First-principles data

| formula | symmetry | system | theory | energy relative to the unstrained cell [meV/atom] | uniaxial stress, positive in tension [GPa] |
|---|---|---|---|---|---|
| HgBe4S5 | I-4m2 | -2% uniaxial strain along [110] | PET-OMAD-S+D3(BJ) (machine-learned potential) | 1.665 | -1.690 |